| crystal | case | functional | remark | E_B(Ru 3d5/2) (E_F = 0, calibrated to one experimental line) [eV] | Ru 3d5/2 CLS relative to the substrate component [eV] | initial-state contribution to the substrate-referenced ruthenium 3d5/2 binding-energy shift [eV] | relaxation contribution to the Ru 3d5/2 chemical shift with respect to the substrate peak [eV] |
|---|---|---|---|---|---|---|---|
| bare Ru(0001) | surface Ru atom (bonded to 9 Ru, and to Cl and Ta of the adsorbate; level with the adsorbate-free surface's top heavy atom) beside the adsorbed product of the step TaCl5 → TaCl4* + Cl*, coverage 0.99 per nm² | r2SCAN ΔSCF on r2SCAN+rVV10 geometries | its lab check passed, but had no case like this; the product may have lower forms | 279.74 | -0.26 | -0.21 | -0.05 |